DFT results

| formula | space group | functional | ΔHf [eV atom⁻¹] |
|---|---|---|---|
| Cr3FeB2 | F222, #22 | DFT-r2SCAN | -0.19 |
| TlMnO3 | Pnma, #62 | DFT-r2SCAN | -1.42 |